The (100) face of Sr2BeSb2 in Ibam was studied in r²SCAN+rVV10, where its E_vac − E_VBM equals 3.2 eV.

Within r²SCAN, the (11-24) surface of KBeP in P63/mmc is found to have an E_vac − E_VBM of 3.5 eV.

The (001) face of Pr2Ti2O5S2 in I4/mmm was studied in r²SCAN (remark: 4f levels left out), where its E_vac − E_VBM equals 6.7 eV.

The (001) surface of N-Nb2O5 in C2/m was studied in r²SCAN, where its E_vac − E_VBM equals 6.3 eV. Experiment gives Nb2O5 (phase not stated) an ionisation energy of 7.79 eV.